First-principles data

r2SCAN meta-GGA run on orthorhombic Si₂Ti in Cmcm, interstitial aluminum (Alᵢ) (remark: not checked against measurements; it pushes an atom of Si off its site) finished: dissolution energy of Al, referenced to bulk Al = 4.23 eV
RPBE on rescaled r2SCAN geometries run on cubic AlIr in Pm-3m, I at a vacancy trap on the Ir sublattice, I coordinated by 8 Al and 6 Ir, vacancy formation energy included, I from HI releasing H₂, removed Ir referenced to elemental Ir (remark: not checked against measurements; the real crystal is probably full of vacancies, unlike this ideal one) finished: heat of solution without zero-point correction = 7.85 eV, dissolution energy with r2SCAN zero-point correction = 7.87 eV
PBEsol on rescaled r2SCAN geometries run on TaN in P-6m2, Cl trapped at a vacancy of N, Cl next to 6 Ta and 8 N, including the vacancy's formation, Cl taken from HCl with release of H2, removed N referred to the pure element (remark: not checked against measurements) finished: heat of solution without zero-point correction = 6.32 eV, dissolution energy with r2SCAN zero-point correction = 6.36 eV
DD-PBE0 on r2SCAN geometries run on an extra Mg atom in borophosphosilicate glass with three B and two P to 14 Si, charge +2, Fermi level at mid-gap, mean over cells' lowest sites (remark: not checked against measurements; the glass is a bond-switching model) finished: insertion energy relative to an isolated Mg atom = -4.11 eV
optB86b-vdW on r2SCAN geometries run on hexagonal B₂Ti in P6/mmm, germanium-on-titanium substitution (Ge_Ti) (remark: not checked against measurements; may not be converged with the cell's size) finished: defect formation energy of dissolved Ge, chemical potentials fixed by bulk Ge and bulk Ti = 7.10 eV
optB86b-vdW on r2SCAN geometries run on Ni2Si in Pnma, interstitial Be (remark: not checked against measurements) finished: dissolution energy of Be, referenced to bulk Be = 2.05 eV
r2SCAN meta-GGA run on NbC in Fm-3m, Cl trapped at a vacancy of C, Cl next to 6 Nb and 12 C, including the vacancy's formation, Cl taken from Cl2 gas, removed C referred to the pure element (remark: not checked against measurements; the defect's cell may have distorted, which slightly raises its energy) finished: heat of solution without zero-point correction = 1.89 eV, ZPE-corrected solution energy = 1.92 eV
r2SCAN+rVV10 on r2SCAN geometries run on Sb atom inserted into amorphous SiBCN containing 8% H, q = +4, E_F = E_g/2 above the VBM, average of the lowest-energy sites of all cells (remark: not checked against measurements; the glass is a bond-switching model; the guest binds to a flaw of the glass in some cells; the glass settled further in some cells) finished: dissolution energy relative to bulk Sb = 5.81 eV, insertion energy relative to an isolated Sb atom = 3.02 eV
DD-PBE0 on r2SCAN geometries run on excess Co atom in non-crystalline ZnSnO₃, q = +2, E_F = E_g/2 above the VBM, average of the lowest-energy sites of all cells (remark: not checked against measurements; a learned potential made the glass; charge or spin leaves the guest in some cells; an electronic state is unsure; this method may prefer other sites) finished: insertion energy relative to an isolated Co atom = -6.11 eV
RPBE on r2SCAN geometries run on cubic CTa in Fm-3m, beryllium-on-tantalum substitution (Be_Ta), chemical potentials bounded by the elemental phases or spontaneous vacancy formation, competing compounds not considered (remark: not checked against measurements) finished: heat of solution of bulk beryllium at the Ta-rich limit = 1.76 eV, heat of solution of bulk beryllium at the C-rich limit = 1.34 eV
RPBE on r2SCAN geometries run on cubic CHf in Fm-3m, interstitial rhenium (Reᵢ) (remark: not checked against measurements) finished: dissolution energy of Re, referenced to bulk Re = 9.61 eV
r2SCAN meta-GGA run on HfN in Fm-3m, interstitial Ir (remark: not checked against measurements; it pushes an atom of N off its site) finished: dissolution energy of Ir, referenced to bulk Ir = 8.84 eV
rev-vdW-DF2 on r2SCAN+rVV10 geometries run on amorphous phase of TiSi₂O₆, one Ne atom, lowest-energy site in one cell, centered 3.02 Å from the nearest atom of the pristine glass, shortest contact Ne–O 3.02 Å (remark: not checked against measurements; a learned potential made the glass) finished: E(host + dissolved gas) − E(host) − E(free gas) = -0.10 eV
HSE06 on r2SCAN geometries run on interstitial Zr in a-SiN:H with 20 at.% H, q = 0, average of the lowest-energy sites of the cells (remark: not checked against measurements; the glass is a bond-switching model; the guest binds to a flaw of the glass in some cells) finished: insertion energy relative to an isolated Zr atom = -6.29 eV
r2SCAN meta-GGA run on tetragonal Al₃Nb in I4/mmm, calcium-on-aluminum substitution (Ca_Al), lowest of the nonequivalent sites, elemental-reference or zero-vacancy-energy bounds for the rich limits, equilibrium with other compounds disregarded (remark: not checked against measurements) finished: heat of solution of bulk calcium at the Nb-rich limit = 2.00 eV, heat of solution of bulk calcium at the Al-rich limit = 2.64 eV
PBEsol on r2SCAN geometries run on NbSi2 in P6222, Pd on Si's site (remark: not checked against measurements) finished: defect formation energy of dissolved Pd, chemical potentials fixed by bulk Pd and bulk Si = 1.18 eV
r2SCAN meta-GGA run on excess Sn atom in non-crystalline Ta₄N, seeded in the largest open-volume sites and relaxed, site-averaged (remark: not checked against measurements; a learned potential made the glass) finished: dissolution energy relative to bulk Sn = 0.05 eV
r2SCAN meta-GGA run on cubic NZr in Fm-3m, He at a vacancy trap on the Zr sublattice, He adjacent to 6 N, incl. Zr vacancy formation, μ_He from He(g), μ_Zr from pure Zr (remark: not checked against measurements) finished: heat of solution without zero-point correction = 3.15 eV, ZPE-corrected solution energy = 3.23 eV
r2SCAN+rVV10 on r2SCAN geometries run on excess Ca atom in non-crystalline In₂O₃, q = +2, E_F = E_g/2 above the VBM, average of the lowest-energy sites of all cells (remark: not checked against measurements; a learned potential made the glass) finished: dissolution energy relative to bulk Ca = -5.93 eV, insertion energy relative to an isolated Ca atom = -8.17 eV
r2SCAN meta-GGA run on Mo3Al in Pm-3n, Nb on Mo's site, rich limits set by the pure elements or spontaneous vacancies, ignoring other compounds (remark: not checked against measurements) finished: heat of solution of bulk niobium at the Mo-rich limit = -0.19 eV, heat of solution of bulk niobium at the Al-rich limit = -0.53 eV
PBEsol on r2SCAN geometries run on cubic RuSi in Pm-3m, cadmium-on-silicon substitution (Cd_Si) (remark: not checked against measurements; may not be converged with the cell's size) finished: defect formation energy of dissolved Cd, chemical potentials fixed by bulk Cd and bulk Si = 2.22 eV
PBEsol on r2SCAN geometries run on ScAl in Pm-3m, Na on Sc's site, rich limits set by the pure elements or spontaneous vacancies, ignoring other compounds (remark: not checked against measurements) finished: heat of solution of bulk sodium at the Sc-rich limit = 1.58 eV, heat of solution of bulk sodium at the Al-rich limit = 0.64 eV
r2SCAN meta-GGA run on cubic Mo in Im-3m, substitutional antimony dopant (Sb_Mo) (remark: not checked against measurements) finished: dissolution energy of Sb, referenced to bulk Sb = 0.70 eV
optB86b-vdW on r2SCAN geometries run on hexagonal B₂Hf in P6/mmm, platinum-on-hafnium substitution (Pt_Hf) (remark: not checked against measurements; may not be converged with the cell's size) finished: defect formation energy of dissolved Pt, chemical potentials fixed by bulk Pt and bulk Hf = 5.65 eV